Computed values

When a gain peak (mostly the antisymmetric deformation of CH3 bonded to N; the higher in wavenumber of 2 such) in the infrared difference spectrum (after less before, reacting groups only, field normal to the surface, 20 cm-1 line width) of the step Si-H* + Hf(NEtMe)4 → Si-Hf(NEtMe)3* + HNEtMe on Si(111) with 100% of its topmost atoms present as Si–H (one H each) (computational cell 1.2 nm² in area) is calculated with r²SCAN+rVV10 (remark: not checked against measurements; this method's intensities are noisy on Si and Ge, and weak ones by twofold or more; the product may have lower forms), the IR intensity increase ΔI per cell, as one line of the same peak height is 16 km/mol. When a gain peak (mostly the antisymmetric C-H stretch of CH2 bonded to C and N) in the infrared difference spectrum (after less before, reacting groups only, field normal to the surface, 20 cm-1 line width) of the step Hf(NEtMe)4 → Hf(NEtMe)3* + NEtMe* on pristine (0001) face of beta-Si3N4 (computational cell 1.5 nm² in area) is calculated with r²SCAN+rVV10 (remark: not checked against measurements; the product may have lower forms), the IR intensity increase ΔI per cell, as one line of the same peak height is 21 km/mol. We ran r²SCAN+rVV10 on a gain peak (mostly the symmetric C-H stretch of CH3 bonded to Si) in the infrared difference spectrum (after less before, reacting groups only, field normal to the surface, 20 cm-1 line width) of the step O-H* + SiMe3Cl → O-SiMe2Cl* + CH4 on α-cristobalite SiO2(101) surface with 4.9 single silanol groups per nm² (computational cell 1.6 nm² in area) (remark: not checked against measurements; the product may have lower forms) and found that its IR intensity increase ΔI per cell, as one line of the same peak height is 1.1 km/mol.